DFT results

Task: estimate the r²SCAN+rVV10 result for the point defect B_Te in rhombohedral Bi₂Te₃ (R3̄m) (at the 6c lattice site, which has 3 bismuth and 2 tellurium atoms as neighbours (mean distance 3.36 Å)).
Answer: distance between B and its nearest neighbor Te in the +5 charge state 2.17 Å, displacement of B from the lattice site in charge state +5 4.18 Å, distance between B and its nearest neighbor Te in the +4 charge state 2.18 Å and displacement of B from the lattice site in charge state +4 3.36 Å